First-principles data

We ran LAK on RbGaGeBr6 (space group P312) and found that its mean atomic volume is 35.3 Å^3/atom.